Calculated properties

Ti3GaO [Pm-3m] by DFT-PBEsol -> density ρ 5.71 g/cc, energy relative to competing phases 111 meV per atom, N(EF) 1.27 per eV per atom
LiZrSb (lithium zirconium antimonide) [P4/nmm, no. 129] by r²SCAN+D4 -> density ρ 6.05 g/cc, energy relative to competing phases 41 meV per atom, N(EF) 0.41 per eV per atom
intermetallic HfTaRe2 [Fm-3m, no. 225] by DFT-r2SCAN -> density ρ 18.18 g/cc, energy relative to competing phases 7 meV per atom, cohesive energy of the solid 7.79 eV per atom, N(EF) 0.54 per eV per atom
Pd13Ge2 (palladium germanide) [P-1, no. 2] by r²SCAN+rVV10 -> density ρ 11.49 g/cc, energy relative to competing phases 32 meV per atom, cohesive energy of the solid 4.62 eV per atom, N(EF) 0.66 per eV per atom
La3SnN (lanthanum tin nitride) [Pm-3m, no. 221] by r²SCAN+rVV10 -> density ρ 6.91 g/cc, energy relative to competing phases -44 meV per atom, cohesive energy of the solid 5.36 eV per atom, N(EF) 0.62 per eV per atom
B19 TiPd [Pmma] by DFT-r2SCAN -> density ρ 8.25 g/cc, energy relative to competing phases 6 meV per atom, cohesive energy of the solid 4.94 eV per atom, N(EF) 0.91 per eV per atom
SrPbO2 (strontium lead oxide) [C2/c, no. 15] by DFT-r2SCAN -> density ρ 7.62 g/cc, energy relative to competing phases 26 meV per atom, cohesive energy of the solid 4.66 eV per atom
ScHf2Al3C5 (scandium hafnium aluminum carbide) [P6_3/mmc, no. 194], without spin polarization by DFT-r2SCAN -> density ρ 6.84 g/cc, cohesive energy of the solid 6.60 eV per atom, N(EF) 0.096 per eV per atom
pyrochlore Sn2Dy2O7 by r²SCAN0 -> density ρ 8.15 g/cc, energy relative to competing phases -74 meV per atom
YNi3ZnAl [P2/m] by DFT-r2SCAN -> density ρ 6.81 g/cc, energy relative to competing phases 17 meV per atom, cohesive energy of the solid 4.34 eV per atom, N(EF) 0.58 per eV per atom
intermetallic Na2AuSn3 [P6_3/mmc, no. 194] by DFT-r2SCAN -> density ρ 6.49 g/cc, energy relative to competing phases -13 meV per atom, cohesive energy of the solid 2.88 eV per atom, N(EF) 0.14 per eV per atom
Cd4ZnTe5 (cadmium zinc telluride) [R3m, no. 160] by DFT-r2SCAN -> density ρ 5.66 g/cc, energy relative to competing phases 14 meV per atom, cohesive energy of the solid 2.26 eV per atom
ZnZr8N4 (zinc zirconium nitride) [I4/m, no. 87] by DFT-r2SCAN -> density ρ 6.71 g/cc, energy relative to competing phases 75 meV per atom, cohesive energy of the solid 6.34 eV per atom, N(EF) 0.59 per eV per atom
intermetallic Y2Ni2Hg [Immm, no. 71] by DFT-r2SCAN -> density ρ 8.43 g/cc, energy relative to competing phases 52 meV per atom, cohesive energy of the solid 4.04 eV per atom, N(EF) 0.66 per eV per atom
intermetallic CoRu3 [Cmmm, no. 65] by DFT-r2SCAN -> density ρ 11.64 g/cc, energy relative to competing phases 249 meV per atom, cohesive energy of the solid 5.66 eV per atom, N(EF) 0.94 per eV per atom
Li7W5O16 [P1] by r²SCAN+U -> density ρ 6.94 g/cc, energy relative to competing phases 57 meV per atom
SnZnSbP [Cc, no. 9] by r²SCAN+rVV10 -> density ρ 5.31 g/cc, energy relative to competing phases 24 meV per atom, cohesive energy of the solid 3.02 eV per atom
NiAs-type TiAs [P6_3/mmc, no. 194] by DFT-r2SCAN -> density ρ 5.78 g/cc, energy relative to competing phases 7 meV per atom, cohesive energy of the solid 4.83 eV per atom, N(EF) 0.80 per eV per atom
OsSi2 (osmium silicide) [Cmce, no. 64] by DFT-r2SCAN -> density ρ 9.66 g/cc, energy relative to competing phases -105 meV per atom, cohesive energy of the solid 6.30 eV per atom; vs experimental value: density = 9.66 g/cm³ (orthorhombic)
Y2PdGa [P21/m] by DFT-r2SCAN -> density ρ 6.37 g/cc, energy relative to competing phases 44 meV per atom, cohesive energy of the solid 4.60 eV per atom, N(EF) 0.64 per eV per atom
half-Heusler SnPtZr by r²SCAN+rVV10 -> density ρ 10.47 g/cc, energy relative to competing phases -252 meV per atom, cohesive energy of the solid 6.34 eV per atom
HfZr2Ir3 [Cmcm] by DFT-r2SCAN -> density ρ 14.38 g/cc, energy relative to competing phases 56 meV per atom, cohesive energy of the solid 7.48 eV per atom, N(EF) 0.59 per eV per atom
intermetallic Sc3TaRu4 [I4/mmm, no. 139] by DFT-r2SCAN -> density ρ 9.31 g/cc, energy relative to competing phases -2 meV per atom, cohesive energy of the solid 6.31 eV per atom, N(EF) 0.42 per eV per atom
NbPSe [Immm, no. 71] by DFT-r2SCAN -> density ρ 6.38 g/cc, energy relative to competing phases 57 meV per atom, cohesive energy of the solid 4.94 eV per atom, N(EF) 0.36 per eV per atom